Simulation summary

Within HSE06, an yttrium–tantalum defect pair (Y_Hf–Ta_Hf) in monoclinic hafnium oxide [P21/c, monoclinic] (charge +1, spin 1/2, about C1 symmetry) is found to have a net spin on all the Hf atoms of -0.03 electrons, a net spin on all the O atoms of 1.04 electrons, a net spin on all the Ta atoms of 0.00 electrons and a net spin on all the Y atoms of 0.00 electrons.
Within r2SCAN, O-doped Si3Ge (P-4m2, 6.25% of Ge sites substituted, 7.5×10²⁰ cm⁻³) (ordered alloy, periodic array of neutral dopants, at the undoped r2SCAN lattice, site symmetry mm2, no spin-orbit coupling) (remark: not checked against measurements) is found to have a calculated band gap of the undoped host of 0.553 eV and a calculated gap between the doped cell's filled and empty bands (at the sampled k-points) of 0.329 eV.
Within LAK on r2SCAN geometries, a Zn atom (bonded to 4 O; 3.90 Å from the defect) at interstitial H (charge +1; as a hydroxyl; nearest metals Zn at 2.6 Å, In at 2.6 Å, Ga at 2.6 Å, In at 2.7 Å and Zn at 2.8 Å) in InGaZnO4 (amorphous) (remark: such values missed their lab check; a learned potential made the glass; includes a lasting rearrangement of the glass; the sign means little, as η is near 1) is found to have a quadrupole coupling C_Q of ⁶⁷Zn of 25.6 MHz.
Within rev-vdW-DF2, the transition state for diffusion of O into the Al-terminated γ-TiAl(110) surface (indices of the four-atom cell, the most weakly bound atom of an adsorbed layer of 10.2 O atoms/nm² (7 per cell), with the others left on the surface, between its most stable site on the surface and that up to 2.15 Å deep) (remark: the saddle leads to a state with another adatom moved) is found to have a height of O above the clean surface's top atoms of -0.84 Å, a distance from O to the nearest Al of 1.88 Å, a distance from O to the nearest Ti of 2.02 Å, a distance from O to the nearest other O of the layer of 2.65 Å and a Bader charge of O of -1.58 e.
O2 on the bare rhenium (0001) surface (coverage 0.95 per nm², intact) was studied in RPBE (remark: at best metastable, as a reacted form is lower in r2SCAN+rVV10), where its shortest bond from adsorbate O to surface Re equals 1.81 Å.
Within PBEsol on r2SCAN geometries, Mo-site Zr in amorphous Mo2C (mean over sites) (remark: not checked against measurements; a learned potential made the glass) is found to have a substitution energy (against bulk Zr and bulk Mo) of -0.40 eV.
A random atom in non-crystalline In–Ga–Zn oxide with [In]:[Ga]:[Zn] = 2:1:2 (defect-free) was studied in LAK ΔSCF on r2SCAN geometries (remark: not checked against measurements; a learned potential made the glass), where its core-level O 1s binding-energy shift (relative to its element's mean in the defect-free film, mean over 56 sites) equals -0.05 eV, its core-level O 1s binding-energy shift (relative to its element's mean in the defect-free film, lowest of 56 sites) equals -0.76 eV, its core-level O 1s binding-energy shift (relative to its element's mean in the defect-free film, highest of 56 sites) equals 0.82 eV, its scatter (1σ) of the core-level O 1s binding-energy shift (over 56 sites) equals 0.39 eV and its core-level O 1s binding-energy shift (relative to its element's mean in the defect-free film, mean over the 5 sites where it's bonded to 2 Ga and 1 Zn) equals 0.29 eV.
vacancy-compensated Eu-doped ZrO2 (monoclinic, P21/c) with 12.5% Eu on cation sites and 3.12% vacancies on O sites (stress-free, one quasi-random Zr28Eu4O62 cell) was studied in r2SCAN (remark: not checked against measurements), where its shortest edge of the pseudocubic cell equals 5.206 Å, its middle edge of the pseudocubic cell equals 5.257 Å and its longest edge of the pseudocubic cell equals 5.363 Å.
Within optB86b-vdW on r2SCAN geometries, yttrium substituting for vanadium in VN (vanadium nitride) [P-6m2, hexagonal] (remark: not checked against measurements; a structure wasn't relaxed in its final electronic state) is found to have a solution energy (against bulk Y and bulk V) of 3.60 eV.
Within r2SCAN, Ga_Zn-doped cubic ZnS (F-43m) at 6.25% Zn-site occupancy (1.6×10^21 cm^-3) (periodic array of neutral dopants, at the undoped r2SCAN lattice, no spin-orbit coupling) (remark: not checked against measurements; its carriers are neither clearly free nor bound) is found to have a mean energy of the minority-spin Ga s level in the conduction band (above the valence band edge) of 3.13 eV, a bottom of the minority-spin Ga s level in the conduction band (above the valence band edge) of 2.98 eV, a top of the minority-spin Ga s level in the conduction band (above the valence band edge) of 3.19 eV, a filling of the minority-spin Ga s level in the conduction band of 0.0 % and a share on Ga of the minority-spin Ga s level in the conduction band of 39 %.
SiCl3OH(ads) → SiCl2OH(ads) + Cl(ads) on Mo3Si(110) (Si termination, O precoverage 11.8 nm⁻²) (1.35 nm² cell) was studied in RPBE//rev-vdW-DF2 (remark: the layer has a lower arrangement that the search missed; the surface itself rearranges), where its energy of the transition state relative to the gas-phase reactant equals 1.52 eV.
An O atom (bonded to 1 Ga and 2 Zn; 3.00 Å from the defect) at interstitial H (charge -1; as H on metal; nearest metals Zn at 1.6 Å, Zn at 1.7 Å, Zn at 2.7 Å, Zn at 2.9 Å and Zn at 3.0 Å) in amorphous Ga-Zn oxide (Ga:Zn = 1:5) was studied in r2SCAN (remark: such values missed their lab check; a learned potential made the glass; usually not the lowest form at this charge; includes a lasting rearrangement of the glass), where its quadrupole coupling C_Q of ¹⁷O equals 5.63 MHz and its field-gradient asymmetry η equals 0.35.
Within RPBE on rescaled PBEsol geometries, a suspended (111)-oriented film, 0.4 nm in thickness, of Ni (nickel) [Fm-3m, cubic] (2 atomic layers) is found to have a density of states at the Fermi level of 1.65 states/(eV atom).
An interstitial sulfur atom in Al3Ni2 [P-3m1, trigonal] (S takes a site of Ni and pushes that atom out, under 1 bar of S2, if no compound forms) was studied in PBEsol on rescaled r2SCAN geometries (remark: not checked against measurements; the lowest interstitial has a host atom off its site, which may take a high barrier to reach; in the undisturbed crystal it would dissolve less, bind to vacancies more strongly and perhaps move faster), where its log10 of the solubility in S atoms per host atom (100 °C) equals -8.7, its log10 of the solubility in S atoms per host atom (400 °C) equals -6.8 and its log10 of the solubility in S atoms per host atom (800 °C) equals -5.8.
Within PBEsol on r2SCAN geometries, V on Si's site at the intrinsic stacking fault on (111) in Si [Fd-3m] (charge +1) (remark: not checked against measurements; the charge may not stay on the guest; the cell has no gap, so the charge may not stay on the guest) is found to have a segregation energy (on the site nearest the fault plane, negative if bound) of 0.048 eV and a segregation energy (on the lowest site near the fault, negative if bound) of 0.022 eV.
Within HSE06, an interstitial phosphorus atom in rhombohedral barium titanate [R3m, rhombohedral] is found to have a distance from the P atom to its nearest neighbour, O (charge +5) of 1.51 Å, a distance from the P atom to its nearest neighbour, O (charge +3) of 1.54 Å, a distance from the P atom to its nearest neighbour, O (charge +2) of 1.56 Å and a distance from the P atom to its nearest neighbour, O (charge -1) of 1.61 Å.
the aqueous conversion of [Ti(H3SiO4)2(OH)3(H2O)]⁻ (octahedral, singlet, ligand bound by 2 O, protonated at O ×6) to [TiO(H3SiO4)2(OH)]⁻ (tetrahedral, singlet, ligand bound by 2 O, protonated at O ×6) (balanced by liquid water; ligand, in any protonation state: silicate) was studied in PBE0-D3(BJ)/SMD//B3LYP-D4 with no outer waters (remark: not checked against measurements), where its standard Gibbs energy change at 25 °C equals -28.3 kJ/mol.
Nb at the coincidence interface of Cu(111) with bcc Ta(110) (most stable site, one solute atom per 0.78 nm², matched at 14:10 surface cells, rotated by 10.2°, Ta strained by 3.1% and -2.7%) was studied in r2SCAN (remark: an idealized interface, with no sites tried inside the Ta), where its shortest Nb-Cu distance from the solute equals 2.58 Å, its shortest Nb-Ta distance from the solute equals 2.63 Å, its Bader charge of the Nb solute equals 0.79 e, its Hirshfeld magnetic moment of the Nb solute equals 0.00 μB and its Voronoi volume of the Nb solute equals 14.1 Å³.
Within DD-RSH-CAM, an interstitial arsenic atom in MgSe2Zn [P-4m2, tetragonal] (an ordered alloy) (remark: a lower state may be missing; the guest may have taken a host atom's site; this method missed its lab check) is found to have a highest stable charge of 3 e.
V single atom on a free-standing 1H-WS2 monolayer with a single O-for-S substitution in the top S layer (where it lands from below) was studied in r2SCAN+rVV10, where its Bader charge of V equals 0.98 e, its Hirshfeld moment of V equals 3.28 μB, its net spin moment equals 5 μB, its shortest V-S distance equals 2.31 Å and its shortest V-W distance equals 2.87 Å.
A Ga atom (bonded to 4 O; 3.17 Å from the defect) at interstitial H (charge +1; as a hydroxyl; nearest metals Ga at 2.4 Å, In at 2.6 Å, Ga at 2.7 Å, Zn at 2.9 Å and Ga at 3.2 Å) in non-crystalline In–Ga–Zn oxide with [In]:[Ga]:[Zn] = 1:3:2 was studied in r2SCAN (remark: not checked against measurements; a learned potential made the glass; without the cell's charged background, about 0.2 eV higher per unit of positive charge; with the core hole its sign may differ), where its initial-state Ga 1s binding-energy shift (relative to its element's mean in the defect-free film) equals 0.09 eV and its initial-state Ga 1s binding-energy shift (relative to the same atom without the defect) equals 0.04 eV.
Molybdenum diffusion via vacancies in V2AlC (vanadium aluminum carbide) [P63/mmc, hexagonal] (on Al's site, paired with a vacancy of Al) was studied in optB86b-vdW on r2SCAN geometries (remark: not checked against measurements), where its solute-vacancy binding energy (positive if they attract) equals -0.03 eV.
Within RPBE, a regular near-interface Ge-Ge bond in a nitrided-GeO2/Ge(001) stack (1.1 Å into the Ge from interface 2, total charge 0, reaction: among the atoms of Ge-Ge + NH3, a step that breaks Ge-N, Ge-Ge and N-H and forms Ge-H, Ge-H, Ge-O and Ge-N) (remark: one path at one site in one model; a more direct path may be much lower; an end point may not be fully relaxed; more than one step, with one saddle converged; not checked against measurements) is found to have an energy of the transition state relative to the neutral site alone and NH3 in the gas of 3.03 eV.
Within RPBE//rev-vdW-DF2, AlH(CH3) adsorbed on the mixed aluminum/rhodium-terminated (110) face of RhAl already covered with 3.0 CH2CHCH2 species per square nanometer (1.01 nm² cell) (remark: the same calculation in rev-vdW-DF2 missed its lab check on clean surfaces; a bond is so stretched that an adsorbate may be little more than its pieces) is found to have a change in adsorption energy from the clean surface (positive if weaker) of 0.41 eV.